DFT results

Formula  Symmetry  Case  Theory  Remark  Maximum zone-center phonon frequency (no LO-TO splitting) [1/cm]
L12 Pt<sub>3</sub>Cd  -  same cell size and shape as Pt<sub>3</sub>In  MACE-MPA-0 (machine-learned potential)  without LO-TO splitting  165
HgHfPd  P4/nmm, No. 129  same cell size and shape as MgHfPd  PBEsol  without LO-TO splitting  179
delta-Pd<sub>2</sub>Al<sub>3</sub>  -  under an applied pressure of 1.5 GPa  HSE06  without LO-TO splitting  341
W<sub>2</sub>GaC  P6<sub>3</sub>/mmc, No. 194  under an applied pressure of 6 GPa  HSE06  without LO-TO splitting  683
AlB<sub>2</sub>P<sub>2</sub>Sb  P3m1, No. 156  same cell size and shape as GaB<sub>2</sub>P<sub>2</sub>Sb  PET-OMat-S (machine-learned potential)  without LO-TO splitting  706
HgZnSe<sub>2</sub>  P-4m2, No. 115  under an applied pressure of 3 GPa  PBEsol  without LO-TO splitting  226
BiGaF<sub>6</sub>  R-3, No. 148  -  PET-OMAD-S (machine-learned potential)  without LO-TO splitting  575
InAl2N3  Imm2  +2.4% biaxial strain in the (001) plane  PBEsol  without LO-TO splitting  692
Cs<sub>3</sub>NaTe  Pm-3m, No. 221  -  PBEsol  without LO-TO splitting  89
Au2In  Fd-3m  -  r2SCAN  without LO-TO splitting  203
Tl<sub>2</sub>CdZnF<sub>6</sub>  P4/mmm, No. 123  under an applied pressure of 6 GPa  PBEsol  without LO-TO splitting  563
Na5H3F2  C2/m  -  PET-MAD-S 1.6 (machine-learned potential)  without LO-TO splitting  875
Fe<sub>2</sub>PtPd  P4/mmm, No. 123  -  SevenNet-l3i5 (machine-learned potential)  without LO-TO splitting  208
TiCr<sub>2</sub>SiC<sub>4</sub>  P3m1, No. 156  -  PBEsol  without LO-TO splitting  749
Nb3C2  C2/m  -  PBEsol  without LO-TO splitting  706
SrPb4Se2S3  Immm  -  r2SCAN  without LO-TO splitting  225